Calculated properties

We ran r2SCAN+rVV10 on the 189Os Mössbauer spectrum of K2OsCOBr5 [Pnma] and found that its Mössbauer quadrupole coupling of osmium is -43.11 mm/s, its main component Vzz of the EFG tensor at Os is -60.5 ×10²¹ V/m² and its asymmetry parameter η of the Os EFG tensor is 0.06.

We ran DFT (r2SCAN) on the 189Os Mössbauer spectrum of RbLiOs2O8 [C2/m, #12] and found that its Mössbauer quadrupole coupling of osmium is -7.00 mm/s, its main component Vzz of the EFG tensor at Os is -9.83 ×10²¹ V/m² and its asymmetry parameter η of the Os EFG tensor is 0.38.

When the 189Os Mössbauer spectrum of OsBrCl4 [P-1] is calculated with r2SCAN+rVV10, the Mössbauer quadrupole coupling of osmium is -15.72 mm/s, the main component Vzz of the EFG tensor at Os is -22.1 ×10²¹ V/m² and the asymmetry parameter η of the Os EFG tensor is 0.19.

When the 189Os Mössbauer spectrum of AgOsCl2F6 [Cmmm, #65] is calculated with r2SCAN+rVV10, the Mössbauer quadrupole coupling of osmium is 5.23 mm/s, the main component Vzz of the EFG tensor at Os is 7.35 ×10²¹ V/m² and the asymmetry parameter η of the Os EFG tensor is 0.93.